Calculated properties

A cadmium atom occupying a thallium lattice site (Cd_Tl) in monoclinic TlSbP2S6 (P21) (1 in 4) was studied in PBEsol, where its substitution energy equals 1.15 eV.